At the PBEsol on HSE06 geometries level, an N dangling bond (backed by two Si and one Ga) (charge +1; 1.3 Å into the amorphous Si3N4 from the interface at the metal face (0001) of Al0.25Ga0.75N; nearest its centre are N at 0.0 Å, Si at 1.7 Å and Si at 1.8 Å) in a stack of Si3N4/Al0.25Ga0.75N (polar faces) (remark: atoms' shifts narrowly missed their lab check; one small model of the interface; includes a wider rearrangement of the stack) shows an initial-state N 1s binding-energy shift caused by the defect (one atom 0.0 Å from the defect's centre) of -0.69 eV, an initial-state Si 2p binding-energy shift caused by the defect (one atom 1.7 Å from the defect's centre) of 0.68 eV, an initial-state Si 2p binding-energy shift caused by the defect (one atom 1.8 Å from the defect's centre) of 0.03 eV, an initial-state Ga 2p binding-energy shift caused by the defect (one atom 2.0 Å from the defect's centre) of -0.13 eV, an initial-state N 1s binding-energy shift caused by the defect (one atom 2.5 Å from the defect's centre) of 2.00 eV and an initial-state N 1s binding-energy shift caused by the defect (one atom 2.7 Å from the defect's centre) of 2.63 eV. At the PBEsol on HSE06 geometries level, an N dangling bond (backed by two Si and one Ga) (charge -1; 1.1 Å into the amorphous Si3N4 from the interface at the Ga face (0001) of GaN; nearest its centre are N at 0.0 Å, Si at 1.7 Å and Si at 1.7 Å) in a stack of Si3N4 on the polar faces of GaN (remark: atoms' shifts narrowly missed their lab check; one small model of the interface) shows an initial-state N 1s binding-energy shift caused by the defect (one atom 0.0 Å from the defect's centre) of -1.91 eV, an initial-state Si 2p binding-energy shift caused by the defect (one atom 1.7 Å from the defect's centre, the lower in value of 2 sorts there) of -0.85 eV, an initial-state Si 2p binding-energy shift caused by the defect (one atom 1.7 Å from the defect's centre, the higher in value of 2 sorts there) of -0.76 eV, an initial-state Ga 2p binding-energy shift caused by the defect (one atom 1.9 Å from the defect's centre) of -0.73 eV, an initial-state N 1s binding-energy shift caused by the defect (one atom 2.8 Å from the defect's centre, the 3rd highest in value of 3 sorts there) of -0.76 eV and an initial-state N 1s binding-energy shift caused by the defect (mean over 2 atoms 2.8 Å from the defect's centre, the 2nd highest in value of 3 sorts there) of -0.59 eV.